At the LAK on r2SCAN geometries level, an O atom (bonded to 1 Ga and 2 Zn; 3.52 Å from the defect) at interstitial H (charge +1; as a hydroxyl; nearest metals Zn at 2.5 Å, Zn at 2.7 Å, Zn at 2.8 Å, Ga at 2.8 Å and Ga at 3.1 Å) in a-Ga-Zn-O (cation ratio Ga:Zn = 1:2) (remark: such values missed their lab check; a learned potential made the glass; includes a lasting rearrangement of the glass) shows a ¹⁷O QCC (C_Q) of 4.34 MHz.

According to r2SCAN with semicore states, a Ga atom (bonded to 4 O at 1.83 to 1.90 Å) (the lower in coupling of 2 such) in amorphous InGaZnO4 of low density (4.75 g/cm³) (defect-free, quenched sample 3) (remark: such values missed their lab check; a learned potential made the glass) has a C_Q(⁷¹Ga) of -19.5 MHz.

According to ωB97M(2)//PBE0-D3(BJ), the gas-phase reaction SeH(OiPr) → SeH(OH) + propene (remark: not checked against measurements) has an enthalpy of activation at 298 K (one step) of 237.9 kJ mol⁻¹.

According to DFT (r2SCAN), O_i defect in amorphous Ga-Zn oxide, cation ratio Ga:Zn = 1:5 (at the position where it settles into a peroxide moiety at charge 0, one O bridging Zn atoms at 2.03 and 2.04 Å, the other bridging Zn atoms at 1.90 and 2.16 Å) (remark: a learned potential made the glass; not checked against measurements, and a related check on crystals missed; a single hole may be bound too weakly; one site in one model) has an effective two-electron correlation energy (U_eff) of 0.19 eV.

At the DFT-PBEsol level, the band of the antisymmetric deformation of CH3 bonded to Si (16 modes per cell) on α-cristobalite SiO2(101) with 4.9 Si-CH3 per nm² (slab model with a cell area of 1.6 nm²) (remark: such values missed their lab check in r2SCAN+rVV10) shows a mean harmonic wavenumber weighted by IR intensity of 1366 cm-1.

At the optB88-vdW//rev-vdW-DF2 level, SiCl$_3$ on Co/Si-terminated CoSi(100) in the presence of preadsorbed oxygen (7.7 × 10¹⁴ atoms/cm²) (periodic surface cell of 1.17 square nanometres) (remark: the same calculation in rev-vdW-DF2 missed its lab check on clean surfaces; the surface itself rearranges; the layer rearranges into a lower form than its reference; the layer has a lower arrangement that the search missed) shows an energy of formation from HCl(g), SiH$_4$(g) and H$_2$(g) of -4.07 eV and an E$_{ads}$ − E$_{ads}$(clean surface), positive if weaker of -0.13 eV.

At the CCSD(T)//PBE0-D3(BJ) level, the gas-phase reaction BiPh3 + NH3 → BiPh2(NH2) + C6H6 (remark: not checked against measurements; the barrier from the reactants' complex may be much higher) shows a one-step barrier height in enthalpy at 298 K with respect to the free reactants of 167.5 kJ mol⁻¹.

According to DFT (r2SCAN), Ca/Zr co-substituted GaN in the layered hexagonal phase, kept flat, with cation-site fractions of 25% and 25%, respectively (zero stress, one Ga$_{24}$Ca$_{12}$Zr$_{12}$N$_{48}$ special quasirandom structure (SQS)) (remark: the same calculation in HSE06 missed its lab check) has a calculated electronic band gap (counting any defect levels) of 1.52 eV.

According to ωB97X-D3(BJ), an intermediate of the gas-phase reaction HfI4 + HOSiH2OSiH2OH → Hf(OSiH2OSiH2OH)I3 + HI (singlet, whose only reacting bonds are the old Hf-I and the old H-O and the new Hf-O and the new H-O; path: proton relay through the neighboring OH; second reactant: a molecular model of a pair of neighbouring silanols; surface modeled: silica) has a Hf–I separation for the bond that undergoes scission in the reaction of 2.90 angstrom, a MBO(Hf–I) for the bond broken during the reaction of 0.67, a H-O distance (shorter bond that the reaction breaks) of 1.05 Å, a H-O Mayer bond order (shorter bond that the reaction breaks) of 0.71, a H-O distance (longer bond that the reaction breaks) of 3.98 Å and a H-O Mayer bond order (longer bond that the reaction breaks) of 0.00.

At the binary-encounter-Bethe (BEB) theory on Hartree-Fock orbitals with an ωB97M-V threshold level, gaseous HfF4(NHMe2) (name: (dimethylamine)tetrafluorohafnium) (remark: not checked against measurements; Hartree-Fock's electronic state may differ from DFT's) shows a total electron-impact ionization cross section at the peak of 13.8 Å² and a peak position of the electron-impact ionization cross section of 102 eV.

At the r2SCAN on r2SCAN+rVV10 geometries level, a surface Ir atom (bonded to 9 Ir, and to C of the adsorbate; 0.1 Å above the adsorbate-free surface's top heavy atom) beside intact adsorbed CF3 on adsorbate-free Ir (111) facet (θ = 0.98 nm⁻²) shows a ground-state QTAIM charge of Ir of 0.07 e and a Bader charge on core-ionised Ir, counting the hole's positive charge of -0.10 e.

According to scalar-relativistic LDA, the Sc–Kr pair (neutral atoms, isolated) (lowest electronic state obtained, classical binary collision, repulsive part of the potential only, energy in the centre-of-mass frame) (remark: not checked against measurements) has a momentum transfer cross-section σ$_{mt}$ at a collision energy of 100 eV of 4.26 Å², a momentum transfer cross-section σ$_{mt}$ at a collision energy of 300 eV of 2.49 Å², a momentum transfer cross-section σ$_{mt}$ at a collision energy of 1000 eV of 1.22 Å² and a momentum transfer cross-section σ$_{mt}$ at a collision energy of 3000 eV of 0.595 Å².

At the ωB97M-V/SMD//B3LYP-D4 level, the reaction of Sn(OH)$_2$(CH$_3$)(OSn(OH)$_2$(CH$_3$)) with CH$_3$COOH in water to give Sn(OH)$_2$(CH$_3$)(OC(O)(CH$_3$)) and Sn(OH)$_3$(CH$_3$) (1 M in pure H2O, no dissociation, no explicit solvent waters) (remark: checked against only a few measurements) shows a Gibbs free energy change for the reaction at 25 °C of -17.0 kJ mol⁻¹ and an electronic energy change of the reaction of 2.8 kJ mol⁻¹.

According to r2SCAN+rVV10, a shorted capacitor of tetragonal (P4mm) BaTiO3 (001) between Pt(001) electrodes (25 cation planes thick, ending in TiO2, fcc Pt strained to fit the film, abrupt single-domain model) (remark: not checked against measurements) has a through-thickness strain in the middle of the film relative to bulk strained to the same in-plane lattice of -0.5 % and an average out-of-plane polar cation–anion displacement in the bulk of 0.14 angstrom.

At the ωB97M-V//ωB97X-D3(BJ) level, gaseous FeI2(CO)4 (name: tetracarbonyldiiodoiron) shows a multiplicity of the most stable spin state of 1.

According to r2SCAN on r2SCAN+rVV10 geometries, a C atom (in CH3; bonded to 3 H, and to 3 Mo of the surface) of the adsorbed product of the step SiMe3* → SiMe2* + Me* (earlier: SiMe3(NMe2) dissociates at its bond to NMe2) on bare Mo(110) (coverage 0.89 per nm²) (remark: the product may have lower forms) has a ground-state QTAIM charge of C of -0.57 e, a Bader charge on core-ionised C, counting the hole's positive charge of -1.28 e and a screening electrons gained by the adsorbate with the core hole (Bader count, which overstates charge transfer) of 0.66.

At the r2SCAN+rVV10 level, the reaction SiH2Cl2(g) + H* → SiHCl2* + H2(g) (exchange with a surface group; the two bonds swap partners) at a surface Ge atom on Ge(111) surface with H termination (1.25 nm² simulation cell) shows a length of the newly formed Si-Ge bond in the product of 2.37 angstrom.

At the rev-vdW-DF2 level, CH$_3$CH* dissociation to CH$_3$C* + H* over the hexagonal MoSi$_2$(10$\bar{1}$1) surface with Si termination (remark: this method missed its lab check) shows a forward barrier E$_a$,fwd, referenced to the adsorbed reactant of 0.82 eV.

According to DFT-PBEsol, a freestanding [110]-oriented nanowire, 0.74 nm in diameter, of platinum (Pt) in Fm$\bar{3}$m (longitudinal transport at 300 K, 8 atoms per period) (remark: not checked against measurements; functionals differ widely on its moments; another spin state competes) has a ballistic conductance of 7.51 G₀, a ballistic conductance per unit area of 1.34 ×10¹⁵ S/m², an area-normalized ballistic conductance relative to bulk of 0.627, a CRTA conductivity divided by the bulk value at identical τ of 0.424 and a percentage of ballistic conductance carried by majority-spin electrons of 46 %.

According to DFT (r2SCAN), the v$_{\mathrm{La}}$-F$_{\mathrm{O}}$ complex in hexagonal lanthanum(III) oxide (charge -2, on the O site with 4 La at 2.37 to 2.45 Å, atom: O with 3 La at 2.28 to 2.32 Å, 2.5 Å from the defect) has an O Bader charge q (ground state) of -1.33 e and a change in O Bader charge relative to the perfect crystal of 0.03 e.

At the DFT-PBEsol level, decohesion at a (0001) layer of interstitial hydrogen atoms in cobalt metal (Co) in P6$_3$/mmc (H areal density 6.37 nm⁻², i.e. 1 per 3 in-plane primitive cells, uncharged cell, interlayer spacing 1.98 Å at the cut) shows a largest magnetic moment on any atom after rigid separation by 2.2 Å of 1.75 Bohr magnetons and a maximum local magnetic moment at large rigid separation of 1.76 Bohr magnetons.

At the transition-state theory on HSE06-D3(BJ)//r2SCAN+rVV10 level, dimethylbis(methylcyclopentadienyl)hafnium adsorbed on a full inhibitor layer of acetic acid (bound by AcOH + NH2* → C2H3O2* + NH3; 4.3 per nm²) on a-Si$_3$N$_4$ surface bearing 4.3 NH$_2$ groups and 4.3 NH groups per nm² (cell footprint 1.16 nm², gas pressure set to 10 Pa) (remark: not checked against measurements; one patch of a glass that a learned potential made; the slab has a lower form; with estimated vibrations) shows a log10 θ$_{mol}$,eq (fractional, non-reactive) at 250 °C of -5.9.

According to r2SCAN on r2SCAN+rVV10 geometries, a C atom (bonded to O and W; one of 5 alike) of intact adsorbed W(CO)6 on bare MgO(100) surface (θ = 0.71 nm⁻²) has a ground-state QTAIM charge of C of 0.74 e, a Bader charge on core-ionised C, counting the hole's positive charge of 0.17 e, a screening electrons gained by the adsorbate with the core hole (Bader count, which overstates charge transfer) of 0.16 and a full span of initial-state C 1s XPS shifts within the set of like atoms (highest − lowest) of 0.36 eV.

At the r2SCAN+rVV10//rev-vdW-DF2 level, the reaction Rh(acac)3* → Rh(CH3C(O)CHC(CH2)O)(acac)2* + H* on Rh(111) precovered with 0.6 acac per nm² (1.57 nm² cell, acac: acetylacetonate) (remark: the same calculation in rev-vdW-DF2 missed its lab check on clean surfaces' barriers; the slab's lower magnetic state isn't used) shows a forward barrier E$_a$,fwd, referenced to the adsorbed reactant of 0.31 eV and a difference in gas-referenced transition-state energy between the covered and clean surfaces (covered − clean) of -0.08 eV.